Computed values

Task: estimate the r2SCAN+U, scaled to measurement result for HfSe2O6 [P21/c] (ion: Mn4+).
Answer: energy of Mn⁴⁺'s ²E line from r2SCAN+U 1.90 eV